Simulation summary

| crystal | system | theory | remark | molecular E_ads, negative for exothermic adsorption [eV] |
|---|---|---|---|---|
| clean Cu(111) | tetrakis(dimethylamido)hafnium adsorbed on a full inhibitor layer of butanoic acid (bound by nPrCOOH → C4H7O2* + ½ H2; 6.1 per nm²), 1.48 nm² surface unit cell | optB88-vdW//r²SCAN+rVV10 | not checked against measurements | -0.79 |